DFT results

PBE0-D3(BJ) predicts that the gas-phase reaction SbH2(NHMe) → SbH2 + NHMe has a Sb-N distance to the leaving ligand in the reactant of 2.027 Å, a total Wiberg-Mayer bond order to the leaving ligand of 0.90, a relaxed force constant of the bond that breaks of 255 N/m, a Bader charge on the leaving ligand in the reactant of -0.50 e and an electronic dissociation energy to unrelaxed fragments of 240 kJ/mol.
PBE0-D3(BJ) predicts that the gas-phase reaction SbCl2(NHtBu) → SbCl2 + NHtBu has a Sb-N distance to the leaving ligand in the reactant of 1.987 Å, a total Wiberg-Mayer bond order to the leaving ligand of 0.95, a relaxed force constant of the bond that breaks of 303 N/m, a Bader charge on the leaving ligand in the reactant of -0.45 e and an electronic dissociation energy to unrelaxed fragments of 274 kJ/mol.